Computed values

* NiPS4 (space group C2/m), sheet, 1 layer: rVV10 (remark: doubtful: differences from other cells or methods may come from unequal k-meshes, smearings or other settings) spin polarisation near the Fermi level 64.27 %
* Fe7Ru (space group P-6m2), neutral Fe vacancy defect (Vac_{Fe}) (site 3 of 3), 24 atoms per supercell: r2SCAN+rVV10 spin polarisation near the Fermi level -13.65 %, net spin moment of the cell 49.28 μB, largest spin moment on one atom 2.887 μB